Computed values

| crystal | symmetry | case | functional | remark | ω_max(Γ) [cm-1] |
|---|---|---|---|---|---|
| EuZnSi | P63/mmc | - | DFT (PBEsol) | without LO-TO splitting | 322 |
| Ge₂Sc₂S₂Te₃ | R3m, #160 | - | rVV10 | without LO-TO splitting | 337 |
| ZnHg₂Cd₂S₅ | R3m, #160 | (0001)-plane biaxial strain: +0.75% | PET-OMAD-S (machine-learned potential) | without LO-TO splitting | 316 |
| Ga4PAs3 | Pm | - | DFT (PBEsol) | without LO-TO splitting | 348 |